compound, space group, method, result
Ti6FeNi, I4/mmm, r2SCAN, Ti 3d contribution to N(E_F) in states per eV per Ti atom 0.94; Fe 3d contribution to N(E_F) in states per eV per Fe atom 0.40; Ni 3d contribution to N(E_F) in states per eV per Ni atom 0.48
Sn2MoF8, P-1, r²SCAN+U+rVV10, shear modulus of elasticity 13.9 GPa; tensile modulus 34.7 GPa; transverse contraction ratio 0.25; crystal density 4.84 g cm⁻³; inverse volume compressibility 21.3 GPa; universal elastic anisotropy index 1.5
Cs2VBr5, I4mm, r²SCAN+U+rVV10, effective density of states in the valence band at 300 K 3.4e+20 cm⁻³; ΔE to next VB (same spin) 0.08 eV; energy spacing ΔE between the α- and β-spin valence-band tops 0.52 eV
CaAl, Pmmn, r2SCAN, formation energy from the elements -0.29 eV per atom